DFT results

Formula	Symmetry	Case	Theory	Remark	Result	measured
Zr2SnGeO8	Cmm2	-	MACE-MPA-0 (machine-learned potential)	-	bulk modulus B$_0$ 182 GPa	-
zinc-blende AlAs	F-43m	+4.5% shear strain between [001] and [110]	GW (G₀W₀@PBE)	-	calculated energy gap 1.85 eV	unstrained AlAs (F-43m): band gap 2.17 eV (300 K)
indium aluminum phosphide (InAlP$_2$)	No. 115	-0.8% equibiaxial strain in (001)	LDA	-	frequency of the lowest Γ-point optical mode (negative values denote imaginary frequencies) 96.91 cm⁻¹	-
HfNbCSi	R3m	-	PET-OMat-S (machine-learned potential)	without LO-TO splitting	highest optical phonon frequency at Γ 608 cm⁻¹	-
hafnium zirconium niobium oxide (HfZrNb$_2$O$_8$)	No. 6	-	MACE-MPA-0 (machine-learned potential)	-	Hill-averaged shear modulus G$_H$ 56.31 GPa; VRH-averaged elastic modulus E 150.1 GPa	-
Cs$_2$InScBrCl$_5$	No. 107	-	PET-OMat-S (machine-learned potential)	-	frequency of the lowest Γ-point optical mode (negative values denote imaginary frequencies) -36.64 cm⁻¹	-
Sr3CdFe2O6	C2/m	+0.8% biaxial strain in the (100) plane	PBE	-	magnetic moment per atom 0.55 μ_B/atom	-
mercury zinc telluride (HgZnTe$_2$)	No. 160	+3% equibiaxial strain in (0001)	Stillinger-Weber (force field)	-	volume per atom 31.8 A^3/atom	-